First-principles data

At the r2SCAN level, the nickel indium gallium sulfide Ni3InGaS2 in R-3m, No. 166 shows a density of 6.59 g/cm³, an energy above competing phases of 70 meV/atom, a cohesive energy of 4.02 eV/atom and a states at Fermi level of 0.31 per eV per atom.
According to r2SCAN, intermetallic YIr5 in P6/mmm, No. 191 has a density of 16.91 g/cm³, an energy above competing phases of 135 meV/atom, a cohesive energy of 6.92 eV/atom and a states at Fermi level of 1.20 per eV per atom.
According to r2SCAN, InS2H in Pmn21, No. 31 has a density of 4.05 g/cm³ and a cohesive energy of 3.19 eV/atom.
According to r²SCAN+rVV10, KTaF6 in P42/mcm has a density of 4.28 g/cm³, an energy above competing phases of -31 meV/atom and a cohesive energy of 5.35 eV/atom.
At the r²SCAN+rVV10 level, SiBr2Cl4 in P1, No. 1 shows a density of 2.59 g/cm³, an energy above competing phases of 35 meV/atom and a cohesive energy of 2.90 eV/atom.
According to r²SCAN+rVV10, Rb3Ag3Sn14Sb6 in Pm-3 has a density of 5.53 g/cm³, an energy above competing phases of 68 meV/atom and a cohesive energy of 3.07 eV/atom.
When Fe2O3 (R-3c) is measured, the density is 5200 kg/m³ (hematite, 293 K). At the r²SCAN+U level, α-Fe2O3 shows a density of 5.23 g/cm³ and an energy above competing phases of -110 meV/atom.
When BaHCl (P4/nmm) is measured, the density is 4.08 g/cm³ (PbClF type, 298 K). At the r²SCAN+rVV10 level, BaHCl in P4/nmm shows a density of 4.21 g/cm³, an energy above competing phases of -45 meV/atom and a cohesive energy of 3.87 eV/atom.
According to LDA, the potassium thallium fluoride K3TlF4 in Pm-3m, No. 221 has a density of 4.59 g/cm³.
According to r²SCAN+rVV10, PbCl4 in P-43m has a density of 3.91 g/cm³, an energy above competing phases of 118 meV/atom and a cohesive energy of 2.51 eV/atom.
According to r2SCAN, Ti2CuH3 in P4/nmm has a density of 5.21 g/cm³, an energy above competing phases of 24 meV/atom, a cohesive energy of 3.79 eV/atom and a states at Fermi level of 0.43 per eV per atom.
According to PBEsol, the zirconium osmium phosphide ZrOsP in P-62m, No. 189 has a density of 11.48 g/cm³ and a states at Fermi level of 0.70 per eV per atom.
According to r²SCAN+rVV10, PtTl2SiS4 in I4/mcm, No. 140 has a density of 6.82 g/cm³, an energy above competing phases of 28 meV/atom and a cohesive energy of 4.11 eV/atom.
In the lab, Nb2O5 (phase not stated) shows a density of 4.47 g/cm³ (theoretical (fully dense)) and a cohesive energy of 6.79 eV per atom. According to r2SCAN, the niobium oxide Nb2O5 in P1, No. 1 has a density of 4.29 g/cm³, an energy above competing phases of 39 meV/atom and a cohesive energy of 6.72 eV/atom.
According to r²SCAN+rVV10, the potassium molybdenum chloride K2MoCl6 in I4/mmm, No. 139 has a density of 2.77 g/cm³ and a cohesive energy of 3.49 eV/atom.
According to r²SCAN+rVV10, the indium gallium aluminum arsenide In2GaAl5As8 in P-42m, No. 111 has a density of 4.49 g/cm³, an energy above competing phases of 5 meV/atom and a cohesive energy of 3.74 eV/atom.
Measurements on YB6 (Pm-3m) find a density of 3.72 g/cm³ (cubic, theoretical density). According to r2SCAN, YB6 in Pm-3m has a density of 3.73 g/cm³, an energy above competing phases of 16 meV/atom and a states at Fermi level of 0.11 per eV per atom.
At the r2SCAN level, intermetallic SrBi in P63/mmc, No. 194 shows a density of 6.23 g/cm³, an energy above competing phases of -12 meV/atom, a cohesive energy of 3.06 eV/atom and a states at Fermi level of 0.02 per eV per atom.
According to r2SCAN, the zirconium niobium selenide Zr3Nb5Se in Cmcm, No. 63 has a density of 7.77 g/cm³, an energy above competing phases of 94 meV/atom, a cohesive energy of 6.01 eV/atom and a states at Fermi level of 0.89 per eV per atom.
At the r²SCAN+rVV10 level, NaGeBr3 in R-3 shows a density of 3.66 g/cm³, an energy above competing phases of 27 meV/atom and a cohesive energy of 2.96 eV/atom.
At the r2SCAN level, intermetallic Li2AuZn in F-43m, No. 216 shows a density of 7.85 g/cm³, an energy above competing phases of -31 meV/atom, a cohesive energy of 2.45 eV/atom and a states at Fermi level of 0.31 per eV per atom.
At the r2SCAN level, intermetallic Ca3LuPd4 in Im-3m, No. 229 shows a density of 7.15 g/cm³, an energy above competing phases of 32 meV/atom, a cohesive energy of 4.09 eV/atom and a states at Fermi level of 0.29 per eV per atom.
According to PBE, intermetallic Pd2GaAl2 in P-3m1, No. 164 has a density of 6.81 g/cm³, an energy above competing phases of 48 meV/atom, a cohesive energy of 4.06 eV/atom and a states at Fermi level of 0.25 per eV per atom.
According to r²SCAN+rVV10, the sodium lead bromide NaPb2Br5 in I4/mcm, No. 140 has a density of 5.85 g/cm³, an energy above competing phases of 50 meV/atom and a cohesive energy of 3.03 eV/atom.
According to r²SCAN+rVV10, the barium zirconium titanium sulfide Ba2ZrTiS6 in P21, No. 4 (no spin) has a density of 4.24 g/cm³ and a cohesive energy of 5.43 eV/atom.
According to r2SCAN, BaAu2As4 in I4/mmm (no spin) has a density of 7.62 g/cm³, a cohesive energy of 3.24 eV/atom and a states at Fermi level of 0.316 per eV per atom.
According to r2SCAN, the calcium iron arsenide Ca3FeAs3 in Pnma, No. 62 has a density of 3.95 g/cm³, an energy above competing phases of 16 meV/atom and a cohesive energy of 3.88 eV/atom.
At the r2SCAN level, NaSeCN in R3m shows a density of 2.45 g/cm³, an energy above competing phases of 255 meV/atom and a cohesive energy of 4.25 eV/atom.
At the r2SCAN level, FeP2S in P-1, No. 2 (no spin) shows a density of 4.33 g/cm³ and a cohesive energy of 3.98 eV/atom.
In experiments on InBr3 (C2/m), the density is 4.74 g/cm³ (monoclinic) and the cohesive energy is 2.59 eV per atom (heats of formation). At the r²SCAN+rVV10 level, the indium bromide InBr3 in C2/m, No. 12 shows a density of 4.76 g/cm³, an energy above competing phases of -202 meV/atom and a cohesive energy of 2.78 eV/atom.
At the rev-vdW-DF2 level, K2ZnF4 in I4/mmm shows a density of 3.35 g/cm³ and an energy above competing phases of -3 meV/atom.
According to r2SCAN, the lutetium gallium zirconium fluoride Lu3GaZr2F20 in P1, No. 1 has a density of 4.64 g/cm³, an energy above competing phases of 50 meV/atom and a cohesive energy of 5.70 eV/atom.